vdW-DF3-opt1 predicts that tetragonal Y4BiS3 in I4/mmm has a V/N of 23.3 Å^3/atom.